Computed values

Ti₃B₂C₂ (R-3m) by GGA-PBEsol => heat of formation -1.0 eV per atom
PbTi₃O₇ (P2₁/m) by HSE => heat of formation -2.8 eV per atom
bismuth indate (Pbam), spin-restricted by r²SCANh => heat of formation -1.5 eV per atom
ZnTlAlSiAs₄ (I-4) by r²SCAN+rVV10 => heat of formation -0.2 eV per atom